Calculated properties

Q: What does r2SCAN give for Ni2Pt7 [P-31m]?
A: The atomic volume is 14.6 Å^3/atom.

Q: What does r2SCAN give for Y4Sc5Zr2Rh9B16 [R-3m]?
A: The atomic volume is 12.7 Å^3/atom.

Q: What does r2SCAN+U give for Ca3MgFe4(CO3)10 [P1]?
A: The modulus of rigidity (G) is 17 GPa and the Young's modulus E is 47 GPa.

Task: estimate the r2SCAN+U result for the CdFe2SnO6 (0 1 0) surface [Pbcm].
Answer: surface formation energy 1.18 J m-2

Q: What does r2SCAN give for Mn3FeIrPd3 [P4mm]?
A: The mass density is 10.64 g/cm³, the energy relative to competing phases is 215 meV atom⁻¹, the cohesive energy per atom is 4.47 eV per atom and the total DOS at the Fermi energy is 0.59 per eV per atom.

Q: What does r2SCAN give for MgB7 (magnesium heptaboride) [Amm2]?
A: The formation energy per atom is -0.04 eV per atom.

Q: What does r2SCAN+rVV10 give for NaCl-type tin monophosphide?
A: The atomic volume is 21.2 Å^3/atom.

Task: estimate the r2SCAN result for Cs4BiB3N6 [Im-3m] (remark: the magnetic order is undecided).
Answer: magnetic moment 0.14 μB/atom

Q: What does r2SCAN give for Mn2GaSi [P4mm]?
A: The atomic volume is 13.8 Å^3/atom.

Task: estimate the r2SCAN+rVV10 result for Ca3LaAs3 [R3c].
Answer: modulus of rigidity (G) 32 GPa and Young's modulus E 80 GPa

Q: What does r2SCAN+U give for Y2Mn2O5 [Pnma]?
A: The atomic volume is 13.3 Å^3/atom.

Task: estimate the HSE06 result for Re2PCl13 [P21/m].
Answer: calculated E_g (direct) 2.78 eV

Q: What does r2SCANh give for β-KSiH3 [Pnma]?
A: The calculated E_g is 2.85 eV.

Task: estimate the r2SCAN+DMFT at 600 K with a fixed double counting, paramagnetic result for Nb4Mn3Ge [I4/mmm] (double counting: fixed, bands: r2scan, kelvin: 600).
Answer: band gap of the paramagnetic state from DMFT 0.0 eV, largest dynamically screened local magnetic moment along a single axis in the paramagnetic phase (DMFT) 2.50 μ_B and maximum root-mean-square z component of the instantaneous local moment in DMFT 2.98 μ_B

Q: What does r2SCAN give for Ni2Al3 [P-4c2]?
A: The atomic volume is 13.3 Å^3/atom.

Q: What does r2SCAN+rVV10 give for NaHgAs [F-43m]?
A: The formation energy per atom is -0.30 eV per atom.

Task: estimate the r2SCAN result for Ag2HfIrO5 [Pm].
Answer: atomic volume 13.3 Å^3/atom

Task: estimate the r2SCAN result for Sr2NbMoO6 [P4/mcc].
Answer: formation energy per atom -2.91 eV per atom

Task: estimate the r2SCAN result for LuScCr4Si4 [C2/m].
Answer: atomic volume 16.0 Å^3/atom

Task: estimate the r2SCAN result for MnCoGe2 [P21/m].
Answer: atomic volume 15.4 Å^3/atom

Q: What does r2SCAN give for CaCuSnS2 [Pm]?
A: The atomic volume is 21.4 Å^3/atom.

Q: What does r2SCAN+rVV10 give for TiCoNi2Sb4 [P4/mmm] (remark: the magnetic order is undecided)?
A: The magnetic moment is 0.13 μB/atom.

Task: estimate the r2SCAN+rVV10 result for SbC2N2F5 [Cmcm].
Answer: atomic volume 15.8 Å^3/atom

Q: What does r2SCAN give for Ba2Sc2Se5 [Cmc21]?
A: The magnetic moment is 0.00 μB/atom.

Task: estimate the r2SCAN result for MoMn2C2 [Cmcm].
Answer: formation energy per atom 0.05 eV per atom

Q: What does r2SCAN+rVV10 give for NaSrCd2GeBi [P21/m]?
A: The magnetic moment is 0.00 μB/atom.

Task: estimate the r2SCAN+rVV10 result for MgSeO3 (magnesium selenite) [P21/m].
Answer: mass density 4.36 g/cm³ and cohesive energy per atom 4.39 eV per atom

Task: estimate the r2SCAN result for Co2GaAs [P-6m2].
Answer: mass density 8.11 g/cm³, energy relative to competing phases 192 meV atom⁻¹, cohesive energy per atom 3.83 eV per atom and total DOS at the Fermi energy 0.57 per eV per atom

Q: What does r2SCAN+U+rVV10 give for Bi2NiHfO6 [R3]?
A: The mass density is 9.47 g/cm³ and the energy relative to competing phases is 63 meV atom⁻¹.

Q: What does r2SCAN give for the (10-11) surface of Mn3SiB [P-6m2]?
A: The surface formation energy is 1.54 J m-2.

Task: estimate the r2SCAN+rVV10 result for K2CaCdSb2 [Pmc21].
Answer: bulk elastic modulus 28 GPa

Task: estimate the r2SCAN result for Ba4ScCrRu2O12 [P4/mmm].
Answer: atomic volume 13.0 Å^3/atom